Computed values

DFT (r2SCAN) predicts that Nb on Hf's site next to interstitial N in monoclinic HfO2 (P21/c) (charge +2, atom: O with 1 N at 1.44 Å, 2 Hf at 2.16 to 2.41 Å and 1 Nb at 2.19 Å, 1.4 Å from the defect) has a QTAIM atomic charge of O in the ground state of -0.89 e and an O Bader charge variation ΔQ with respect to the perfect lattice of 0.40 e.